First-principles data

[transition-state theory on optB88-vdW//r2SCAN+rVV10] OH-terminated amorphous SiO2 (4.1 OH nm⁻²), bis(ethylcyclopentadienyl)ruthenium adsorbed on a full inhibitor layer of CF3COOH (bound by CF3COOH + OH* → C2O2F3* + H2O; 3.4 per nm²), less one molecule per cell,, 1.45 nm² cell (remark: not checked against measurements; one patch of a glass that a learned potential made; the slab has a lower form; with estimated vibrations): Ea(molecular desorption, 250 °C) in the Arrhenius rate law = 1.03 eV, log10 k_des (k_des in s⁻¹) for desorption of the intact molecule at 150 °C = 6.0, log10 k_des (k_des in s⁻¹) for desorption of the intact molecule at 250 °C = 8.3, log10 k_des (k_des in s⁻¹) for desorption of the intact molecule at 350 °C = 9.9